Calculated properties

Ag4MnO3S (P1) was studied in r²SCAN+rVV10, where its density ρ equals 7.04 g/cm3, its energy relative to competing phases equals 82 meV/atom, its E_coh equals 3.96 eV/atom and its density of states at the Fermi energy equals 0.12 per eV per atom.

Within derived from DFT (r²SCAN), Rb₂AgO(NO₃) (P2₁) is found to have an energy gap Eg of the r²SCAN calculation used as input to G₀W₀ of 1.03 eV.

Within r2SCAN, the (010) surface of MnCo3 (Immm) is found to have a work function φ of 4.59 eV.

Within r2SCAN, MnFeRu4SnSb (P4/mmm) is found to have a formation enthalpy of -0.17 eV/atom.